Calculated properties

## AuAg4In3 intermetallic (P-6m2, no. 187), Cd dopant on an In site (next to 12 In), 1 out of 12
r2SCAN+SOC results
remark: doubtful: it includes the strain energy of another functional's geometry
substitution energy: -0.01 eV

## rock-salt LiCl, Pt dopant on a Li site, 1 out of 16
r2SCAN results
remark: doubtful: it includes the strain energy of another functional's geometry
substitution energy: 5.74 eV

## natisite-type Li2TiSiO5, Zr dopant on a Ti site, 1 out of 4
PBEsol results
substitution energy: -0.44 eV

## titanium oxide (TiO2) (P3_121, no. 152), N dopant on an O site, 1 out of 18
PBE results
substitution energy: 5.41 eV

## Na2HCl (C2/m, no. 12), Se dopant on a Cl site, biaxial ε∥ = +0.5% in (10-10) ({211} in cubic indices), 1/9 substitution
PBEsol results
remark: doubtful: it includes the strain energy of another functional's geometry
substitution energy: 3.52 eV

## gallium aluminum antimonide (Ga2AlSb3) (P3m1, no. 156), Si dopant on an Al site, 1 out of 4
PBE results
remark: doubtful
substitution energy: 1.16 eV

## ordered Cd0.4Zn0.6O (R3m, no. 160), Mg dopant on a Zn site (site 1 of 3), 1 out of 9
PET-OMat-S (machine-learned potential) results
substitution energy: -2.38 eV

## LiHg3 (P63/mmc), Zn substituting for Li, 1 in 6
LDA results
substitution energy: 1.46 eV

## WMoS3Te (P3m1), Bi substituting for Te, 1 in 4
PET-OMat-S+D3(BJ) (machine-learned potential) results
substitution energy: 0.82 eV

## TaNb2CN2 (P3m1, no. 156), Mo dopant on a Nb site (next to 6 N), 1 out of 8
r2SCAN results
substitution energy: 0.97 eV

## ruthenium boride (RuB2) (Pmmn, no. 59), Ni dopant on a Ru site, 1 out of 8
r2SCAN results
substitution energy: 1.57 eV

## ScInN2 (R-3m), Ti substituting for In, under +1.6% of biaxial strain in the (0001) plane ({111} on the underlying cubic axes), 1 in 7
PBEsol results
substitution energy: -2.85 eV

## HfZrO4 (P21), Cu substituting for Zr, 1 in 4
PBEsol results
remark: doubtful: it includes the strain energy of another functional's geometry
substitution energy: 11.65 eV

## ordered GaTe0.25Se0.25S0.5 (P3m1, no. 156), Al dopant on a Ga site (site 4 of 4), 1 out of 16
vdW-DF-cx results
remark: doubtful: it includes the strain energy of another functional's geometry
substitution energy: -0.56 eV

## ordered AlP0.5Sb0.5 (R3m, no. 160), Ge dopant on a Sb site, 1 out of 7
MACE-MPA-0 (machine-learned potential) results
substitution energy: 0.35 eV

## InGaSe2, Si substituting for Ga in a sheet, 1 in 9
PBEsol results
substitution energy: 1.60 eV

## ordered ZnSe0.25S0.75 (P-43m, no. 215), Ga dopant on a Zn site, 1 out of 16
LDA results
remark: doubtful: it includes the strain energy of another functional's geometry
substitution energy: 1.60 eV

## TaSn2S5Se (P3m1, no. 156), I dopant on a S site (site 4 of 5), 1 out of 20
PBE+D3(BJ) results
substitution energy: 0.22 eV

## PtPdTe2Se2 (Pm, no. 6), P dopant on a Te site (next to 2 Pd and 1 Pt), 1 out of 8
r2SCAN results
substitution energy: 0.47 eV

## AlBNP (P3m1, no. 156), Sn dopant on an Al site, 1 out of 9
PBE+D3(BJ) results
substitution energy: 2.49 eV

## HfPtSi (Pnma), Ta substituting for Hf, 1 in 8
LDA results
remark: doubtful: it includes the strain energy of another functional's geometry
substitution energy: 1.22 eV

## tungsten telluride (WTe2), Mo dopant on a W site in a sheet, 1 out of 12
LDA results
remark: doubtful: it includes the strain energy of another functional's geometry
substitution energy: -0.61 eV

## tantalum molybdenum rhenium sulfide (TaMo2ReS8) (Pmm2, no. 25), Br dopant on a S site (next to 1 Mo and 2 Ta), 1 out of 16
r2SCAN+rVV10 results
remark: doubtful: it includes the strain energy of another functional's geometry
substitution energy: 0.10 eV

## ordered W0.5Mo0.5S2 (P-6m2, no. 187), Bi dopant on a W site, 1 out of 4
optB88-vdW results
remark: doubtful: it includes the strain energy of another functional's geometry
substitution energy: 6.10 eV